ZrHCl₃* dissociation to ZrCl₃* + H* on the (110) face of Al-terminated D0₂₃ (ZrAl3-type) ZrAl₃; rev-vdW-DF2; transition-state Zr–H bond length for the bond being broken 2.72 Å; absolute value of the transition-state imaginary frequency, frozen slab 270 cm⁻¹; net QTAIM charge on the adsorbate in the transition state -1.25 e; zero-point energy correction to the forward activation energy -0.05 eV